YZrIrO6 [P21/c, No. 14]; HSE06 hybrid DFT; theoretical band gap 1.39 eV
Li(CF4)3(PF6) [P-1, No. 2]; GW (G0W0 from r²SCAN); theoretical band gap 13.57 eV
PdGa2O3 [Cm, No. 8]; r2SCAN meta-GGA; theoretical band gap 0.00 eV
MnCuPo2 [P4/nmm]; r2SCAN meta-GGA; theoretical band gap 0.00 eV
Ba2SrAl2N4 [P21/c, No. 14]; r2SCAN meta-GGA; theoretical band gap 2.48 eV
tetragonal CuFe2O4 [I41/amd]; r²SCAN+U; theoretical band gap 0.00 eV
LiBe4P3 [Cmcm, No. 63]; HSE06 hybrid DFT; theoretical band gap 1.43 eV
PdTiO4 [Cmmm, No. 65]; HSEsol; theoretical band gap 1.28 eV